rock-salt cadmium oxide / LDA+SOC / average DOS within approximately ±0.4 eV of the Fermi level: 0.304 states/eV per atom